At the r2SCAN+U level, Cu2MnAsO6 (space group P1) shows an electron density of states mass of 1.3 m_e, an effective density of conduction states at 300 K of 3.7e+19 per cm³, a distance to the next conduction band of its spin of 0.37 eV, a distance to the conduction bottom of the other spin of 0.36 eV, a hole mass of 4.0 m_e and a hole density of states mass of 4.3 m_e. According to r2SCAN+rVV10, CsRbPtS2 (space group Imm2, No. 44) has an electron density of states mass of 3.8 m_e, an effective density of conduction states at 300 K of 1.8e+20 per cm³, a distance to the next conduction band of 1.54 eV, a hole mass of 1.2 m_e, a hole density of states mass of 1.4 m_e and an effective density of valence states at 300 K of 4e+19 per cm³.